First-principles data

PBEsol gives ordered Cd₀.₆Zn₀.₄Se₀.₈Te₀.₂ (Cm) a volume of 26.8 Å³ per atom.

HSE06 predicts that BiSr₂SbO₆ (C2/m) has a volume of 14.7 Å³ per atom.